Q: What does PET-MAD-S 1.6 (machine-learned potential) give for the (010) facet of LiP (lithium monophosphide) (P2$_1$/c) (9.8 Å thick)?
A: The surface energy is 0.76 J/m².

Q: What does DFT (LDA) give for the (100) facet of UPb$_2$ (Cmmm) (9.0 Å thick) (remark: doubtful: it includes the strain energy of another functional's geometry)?
A: The surface energy is 0.67 J/m².

Q: What does HISS give for the (10-10) surface of WNi2 (P6/mmm) (7.0 Å film) (remark: doubtful: it includes the strain energy of another functional's geometry)?
A: The surface energy is 2.90 J/m².

Q: What does MACE-MPA-0 (machine-learned potential) give for the (100) facet of Si$_2$C (disilicon carbide) (I$\bar{4}$m2) (6.5 Å thick)?
A: The surface energy is 1.69 J/m².

Task: estimate the DFT (LDA) result for the (010) facet of AgBi$_2$S$_3$Cl (P2$_1$/m) (7.9 Å thick) (remark: doubtful: it includes the strain energy of another functional's geometry).
Answer: surface energy 0.66 J/m²

Q: What does hybrid DFT (HSE06) give for the (10$\bar{1}$0) facet of VAl$_5$ (P6$_3$22) (8.4 Å thick) (remark: doubtful: it includes the strain energy of another functional's geometry)?
A: The surface energy is 1.52 J/m².

Q: What does HISS give for the (11$\bar{2}$0) facet of Sc$_4$Pt$_2$AuAg (R$\bar{3}$m) (11.7 Å thick) (remark: doubtful: it includes the strain energy of another functional's geometry)?
A: The surface energy is 1.25 J/m².

Task: estimate the DFT (LDA) result for the (11$\bar{2}$0) facet of Ta$_2$Mo$_2$CN (P$\bar{3}$m1) (9.3 Å thick) (remark: doubtful: it includes the strain energy of another functional's geometry).
Answer: surface energy 3.14 J/m²